Calculated properties

Task: estimate the r2SCAN meta-GGA result for manganese(II) sulfide (F-43m, No. 216) (at 2 GPa) (remark: doubtful: it includes the strain energy of another functional's geometry).
Answer: enthalpy relative to the NiAs type structure -317.5 meV/atom